Calculated properties

* thermal ALD of TiSi2 from Ti(CH3CH(CH3)O)4 first and SiH3CH3 second, on an Si-terminated C49-TiSi2(021) surface with a < c < b, doses: 10 Pa for 2 s then 100 Pa for 10 s, with 5 s purges: a mean-field microkinetic model on RPBE//rev-vdW-DF2 (worse than guessing on published processes) (remark: this model missed its lab check; growth from the precursor alone may be false; the model has no sink for the precursor's carbon, so any that stays limits growth; no growth of TiSi2; that may be false, as this functional puts deposition too far uphill) net per-cycle Si growth at 100 °C 0.00 atoms/nm², net per-cycle Ti growth at 100 °C 0.00 atoms/nm², net per-cycle Si growth at 200 °C 0.00 atoms/nm², net per-cycle Ti growth at 200 °C 0.00 atoms/nm², net per-cycle Si growth at 300 °C 0.0052 atoms/nm², net per-cycle Ti growth at 300 °C 0.00 atoms/nm²
* thermal ALD of TiSi on Si-terminated TiSi(210) (axes b < c < a) from Ti(CH3)2Cp2, then SiH3Cl, doses: 10 Pa for 2 s then 100 Pa for 10 s, with 5 s purges: a mean-field microkinetic model on RPBE//rev-vdW-DF2 (worse than guessing on published processes) (remark: this model missed its lab check; growth from the precursor alone may be false; the model has no sink for the precursor's carbon, so any that stays limits growth; no growth of TiSi; that may be false, as this functional puts deposition too far uphill) net per-cycle Si growth at 400 °C 0.00 atoms/nm², net per-cycle Ti growth at 400 °C 0.00 atoms/nm²
* thermal ALD of ZrSi2 on Si-terminated ZrSi2(021) (axes c < a < b) from ZrBr4, then SiHCl3, then H2, doses: 10 Pa for 2 s then 100 Pa for 10 s then 100 Pa for 10 s, with 5 s purges: a mean-field microkinetic model on optB88-vdW//rev-vdW-DF2 (worse than guessing on published processes) (remark: this model missed its lab check; some by-products' volatility is assumed; saturation is unsure, as dense layers rebuild the surface; no growth of ZrSi2, with solid ZrCl3 favoured; that may be false, as this functional puts deposition too far uphill) net per-cycle Si growth at 100 °C 0.00 atoms/nm², net per-cycle Zr growth at 100 °C 0.00 atoms/nm², net per-cycle Si growth at 200 °C -0.051 atoms/nm², net per-cycle Zr growth at 200 °C 0.00 atoms/nm²
* Ni2Si thermal ALD recipe (first pulse: Ni(CO)4, second pulse: SiH3Cl, substrate: Ni-terminated δ-Ni2Si(100), axis convention: b < a < c), doses: 10 Pa for 2 s then 100 Pa for 10 s, with 5 s purges: a mean-field microkinetic model on r2SCAN+rVV10//rev-vdW-DF2 (worse than guessing on published processes) (remark: this model missed its lab check; growth from the precursor alone may be false; the model has no sink for the precursor's carbon, so any that stays limits growth; saturation is unsure, as dense layers rebuild the surface; unlimited, CVD-like growth from an endless supply of gas, off the film's composition, with solid C favoured) net per-cycle Si growth at 200 °C 0.00 atoms/nm²
* three-pulse thermal ALD process for Ti5Si3 with Ti(C6H6)2 first, Si2Cl6 second and H2 third on Si- and Ti-co-terminated Ti5Si3(0001), doses: 10 Pa for 2 s then 100 Pa for 10 s then 100 Pa for 10 s, with 5 s purges: a mean-field microkinetic model on RPBE//rev-vdW-DF2 (worse than guessing on published processes) (remark: this model missed its lab check; growth from the precursor alone may be false; the model has no sink for the precursor's carbon, so any that stays limits growth; some by-products' volatility is assumed; saturation is unsure, as dense layers rebuild the surface; no growth of Ti5Si3; that may be false, as this functional puts deposition too far uphill; not yet steady) net per-cycle Si growth at 300 °C 0.022 atoms/nm², net per-cycle Ti growth at 300 °C -0.016 atoms/nm²
* thermal atomic layer deposition of WSi2 from WOCl4 followed by SiH2I2 on the Si-terminated (112) surface of tetragonal WSi2, doses: 10 Pa for 2 s then 100 Pa for 10 s, with 5 s purges: a mean-field microkinetic model on rev-vdW-DF2 (worse than guessing on published processes) (remark: this model missed its lab check; some by-products' volatility is assumed; saturation is unsure, as dense layers rebuild the surface; no growth of WSi2, with solid SiO2 favoured; that may be false, as this functional puts deposition too far uphill) net per-cycle Si growth at 200 °C 0.0053 atoms/nm², net per-cycle W growth at 200 °C 0.00 atoms/nm²